Computed values

[RPBE] rock-salt ZrN (001) surface, 11.5 Å thick layer: surface energy σ = 1.31 J/m²
[MACE-MPA-0 (machine-learned potential)] Bi2Ca (001) surface in No. 63, 11.3 Å thick layer: surface energy σ = 0.45 J/m²
[MACE-MPA-0 (machine-learned potential)] AlYSi (100) surface in No. 63, 6.0 Å thick layer: surface energy σ = 1.26 J/m²
[GGA-PBE] Ga4PAs3 (010) surface in No. 8, 10.1 Å thick layer: surface energy σ = 0.60 J/m²
[GGA-PBEsol] monoclinic NaOH (010) surface in No. 11, 5.1 Å thick layer: surface energy σ = 0.50 J/m²
[r²SCAN] BaSe2 (010) surface in No. 15, 12.0 Å thick layer: surface energy σ = 0.61 J/m²
[rev-vdW-DF2] Sc4YN5 (100) surface in No. 12, 9.4 Å thick layer (remark: doubtful: it includes the strain energy of another functional's geometry): surface energy σ = 3.09 J/m²
[PW91] Ru (10-10) surface, 14.0 Å thick layer (remark: doubtful: it includes the strain energy of another functional's geometry): surface energy σ = 2.88 J/m²
[GGA-PBE] TaYO4 (100) surface in No. 4, 10.2 Å thick layer (remark: doubtful: it includes the strain energy of another functional's geometry): surface energy σ = 1.05 J/m²
[DFT-LDA] Sn2PdAu (11-20) surface in No. 164, 6.3 Å thick layer (remark: doubtful: it includes the strain energy of another functional's geometry): surface energy σ = 1.09 J/m²
[rev-vdW-DF2] Rh in Fm-3m, (111) surface, 8.8 Å film: surface energy σ = 2.48 J/m²
[GGA-PBEsol] Al2Ni3Ti (11-20) surface in No. 164, 8.2 Å thick layer: surface energy σ = 1.95 J/m²